Computed values

DD-r²SCANH predicts that Ba2Mg2BiSbH2 [No. 99] (1/1 SL) has a theoretical band gap of 1.51 eV. HSE06 predicts that ZrSnS2TeSe [No. 9] (1/1 SL) has a theoretical band gap of 0.00 eV.